{"compound": "orthorhombic YSc2", "space_group": "Cmcm", "method": "DFT (r2SCAN)", "bandwidth of hyperbolic dispersion [eV]": 0.00, "average imaginary part of the interband relative permittivity (800–2500 nm)": 26}
{"compound": "rhombohedral La6CoRu2Au", "space_group": "R3", "method": "DFT (r2SCAN)", "bandwidth of hyperbolic dispersion [eV]": 0.00, "average imaginary part of the interband relative permittivity (800–2500 nm)": 37}
{"compound": "orthorhombic NbV2Ir", "space_group": "Ama2", "method": "DFT (r2SCAN)", "bandwidth of hyperbolic dispersion [eV]": 0.00, "average imaginary part of the interband relative permittivity (800–2500 nm)": 63}
{"compound": "orthorhombic MgPd5", "space_group": "Cmmm", "method": "DFT (r2SCAN)", "bandwidth of hyperbolic dispersion [eV]": 0.00, "average imaginary part of the interband relative permittivity (800–2500 nm)": 48}
{"compound": "trigonal ScMgIr2Ga2", "space_group": "P-3m1", "method": "DFT (r2SCAN)", "bandwidth of hyperbolic dispersion [eV]": 0.00, "average imaginary part of the interband relative permittivity (800–2500 nm)": 31}
{"compound": "orthorhombic YTi2Si4", "space_group": "Immm", "method": "DFT (r2SCAN)", "bandwidth of hyperbolic dispersion [eV]": 0.00, "average imaginary part of the interband relative permittivity (800–2500 nm)": 38}
{"compound": "trigonal Sr2Ni3CuGe2", "space_group": "P3m1", "method": "DFT (r2SCAN)", "bandwidth of hyperbolic dispersion [eV]": 0.60, "average imaginary part of the interband relative permittivity (800–2500 nm)": 13}
{"compound": "Y3Rh3Ga", "space_group": "Cmcm", "method": "DFT (r2SCAN)", "bandwidth of hyperbolic dispersion [eV]": 0.00, "average imaginary part of the interband relative permittivity (800–2500 nm)": 40}
{"compound": "tetragonal La2Ir4Ga3Sn", "space_group": "P-4m2", "method": "DFT (r2SCAN)", "bandwidth of hyperbolic dispersion [eV]": 0.00, "average imaginary part of the interband relative permittivity (800–2500 nm)": 32}
{"compound": "orthorhombic Ti3Nb13", "space_group": "Amm2", "method": "DFT (r2SCAN)", "bandwidth of hyperbolic dispersion [eV]": 0.00, "average imaginary part of the interband relative permittivity (800–2500 nm)": 40}
{"compound": "rhombohedral Ho3Pt4", "space_group": "R-3", "method": "DFT (r2SCAN)", "bandwidth of hyperbolic dispersion [eV]": 0.00, "average imaginary part of the interband relative permittivity (800–2500 nm)": 42}
{"compound": "orthorhombic SrSi (strontium monosilicide)", "space_group": "Pnma", "method": "DFT (r2SCAN)", "bandwidth of hyperbolic dispersion [eV]": 0.00, "average imaginary part of the interband relative permittivity (800–2500 nm)": 9.1}
{"compound": "tetragonal Ba2ZnGa4Ge3", "space_group": "P-4m2", "method": "DFT (r2SCAN)", "bandwidth of hyperbolic dispersion [eV]": 0.36, "average imaginary part of the interband relative permittivity (800–2500 nm)": 31}
{"compound": "Sn2SbAs", "space_group": "R3m", "method": "r2SCAN+rVV10", "bandwidth of hyperbolic dispersion [eV]": 0.00, "average imaginary part of the interband relative permittivity (800–2500 nm)": 63}
{"compound": "VW", "space_group": "P21/m", "method": "DFT (r2SCAN)", "bandwidth of hyperbolic dispersion [eV]": 0.00, "average imaginary part of the interband relative permittivity (800–2500 nm)": 34}
{"compound": "rhombohedral CaCu", "space_group": "R-3m", "method": "r2SCAN+rVV10", "bandwidth of hyperbolic dispersion [eV]": 0.00, "average imaginary part of the interband relative permittivity (800–2500 nm)": 25}
{"compound": "tetragonal Sc2TiCu", "space_group": "P4/mmm", "method": "DFT (r2SCAN)", "bandwidth of hyperbolic dispersion [eV]": 0.00, "average imaginary part of the interband relative permittivity (800–2500 nm)": 36}
{"compound": "tetragonal Sc5Rh4In", "space_group": "P4/mmm", "method": "DFT (r2SCAN)", "bandwidth of hyperbolic dispersion [eV]": 0.00, "average imaginary part of the interband relative permittivity (800–2500 nm)": 41}
{"compound": "hexagonal CaLaNi2Sb2", "space_group": "P63/mmc", "method": "DFT (r2SCAN)", "bandwidth of hyperbolic dispersion [eV]": 0.07, "average imaginary part of the interband relative permittivity (800–2500 nm)": 20}
{"compound": "monoclinic Mg2Cu2Al3", "space_group": "C2/m", "method": "DFT (r2SCAN)", "bandwidth of hyperbolic dispersion [eV]": 0.00, "average imaginary part of the interband relative permittivity (800–2500 nm)": 36}
{"compound": "HfZrCS", "space_group": "P-3m1", "method": "DFT (r2SCAN)", "bandwidth of hyperbolic dispersion [eV]": 0.00, "average imaginary part of the interband relative permittivity (800–2500 nm)": 34}
{"compound": "orthorhombic Y6Mg5Al", "space_group": "Cmmm", "method": "DFT (r2SCAN)", "bandwidth of hyperbolic dispersion [eV]": 0.00, "average imaginary part of the interband relative permittivity (800–2500 nm)": 21}
{"compound": "Zr4Ni", "space_group": "P-1", "method": "DFT (r2SCAN)", "bandwidth of hyperbolic dispersion [eV]": 0.00, "average imaginary part of the interband relative permittivity (800–2500 nm)": 57}
{"compound": "SrScPd2Al", "space_group": "I-4m2", "method": "DFT (r2SCAN)", "bandwidth of hyperbolic dispersion [eV]": 0.00, "average imaginary part of the interband relative permittivity (800–2500 nm)": 26}
{"compound": "tetragonal MgAgZnAl2", "space_group": "I4mm", "method": "DFT (r2SCAN)", "bandwidth of hyperbolic dispersion [eV]": 0.10, "average imaginary part of the interband relative permittivity (800–2500 nm)": 36}
{"compound": "tetragonal La3YAl4", "space_group": "P4/mmm", "method": "DFT (r2SCAN)", "bandwidth of hyperbolic dispersion [eV]": 0.00, "average imaginary part of the interband relative permittivity (800–2500 nm)": 35}
{"compound": "Y2Ir4Ge3Si", "space_group": "P-4m2", "method": "DFT (r2SCAN)", "bandwidth of hyperbolic dispersion [eV]": 0.00, "average imaginary part of the interband relative permittivity (800–2500 nm)": 33}
{"compound": "Ba6Au5P", "space_group": "Immm", "method": "DFT (r2SCAN)", "bandwidth of hyperbolic dispersion [eV]": 0.00, "average imaginary part of the interband relative permittivity (800–2500 nm)": 18}
{"compound": "tetragonal Y2CuAl7", "space_group": "P4mm", "method": "DFT (r2SCAN)", "bandwidth of hyperbolic dispersion [eV]": 0.00, "average imaginary part of the interband relative permittivity (800–2500 nm)": 49}
{"compound": "YMg2Pd4Sn", "space_group": "R-3m", "method": "DFT (r2SCAN)", "bandwidth of hyperbolic dispersion [eV]": 0.00, "average imaginary part of the interband relative permittivity (800–2500 nm)": 36}
{"compound": "rhombohedral Ni2CuAuZn4", "space_group": "R-3m", "method": "DFT (r2SCAN)", "bandwidth of hyperbolic dispersion [eV]": 0.00, "average imaginary part of the interband relative permittivity (800–2500 nm)": 22}
{"compound": "NiPd3", "space_group": "Pmm2", "method": "DFT (r2SCAN)", "bandwidth of hyperbolic dispersion [eV]": 0.00, "average imaginary part of the interband relative permittivity (800–2500 nm)": 53}